## BiSbSeTe2 (R3m, no. 160)
SCAN+rVV10 results
V/N: 31 A^3/atom

## CuHg2AlSe4 (Cm), +1% uniaxial strain along [001]
r2SCAN meta-GGA results
V/N: 26 A^3/atom

## Co3Ni2Cu2 (R3m, no. 160)
DFT (PBEsol) results
V/N: 11 A^3/atom

## Cd7S5SeTe (R3m, no. 160), at 3 GPa
MACE-MPA-0 (machine-learned potential) results
V/N: 21 A^3/atom

## Sc2Pd3Au4 (C2/m, no. 12)
PET-MAD-S 1.6 (machine-learned potential) results
V/N: 17 A^3/atom

## ScGa2AlN4 (Pm, no. 6)
DFT (PBEsol) results
V/N: 12 A^3/atom

## Li2AlH5 (P4/mmm, no. 123)
mBEEF results
V/N: 10 A^3/atom

## Sr6TeS4Se (C2/m, no. 12)
HSE06 hybrid DFT results
V/N: 30 A^3/atom

## FeIr4 (C2/m), -1% biaxial strain in the (001) plane
DFT (PBEsol) results
V/N: 13 A^3/atom

## PbNbF6 (Fm-3m, no. 225)
MS1 results
V/N: 22 A^3/atom

## Ba2LaCoO6 (Fm-3m, no. 225)
PET-OMat-S (machine-learned potential) results
V/N: 15 A^3/atom

## Ni3AgPb2Bi (Cm)
r2SCAN meta-GGA results
V/N: 19 A^3/atom

## Zr3S2Se2Te2 (P3m1, no. 156), P3m1 order with 16% unlike pairs
r²SCAN+D3(BJ) results
V/N: 27 A^3/atom

## Ti2V2C3 (R-3m)
PET-OMat-S (machine-learned potential) results
V/N: 11 A^3/atom

## Cr2TaNbC4 (Cmmm, no. 65)
r2SCAN meta-GGA results
V/N: 10 A^3/atom

## CdI2-type NiO2, -0.8% uniaxial strain along [1-100]
r²SCAN+D3(BJ) results
V/N: 10 A^3/atom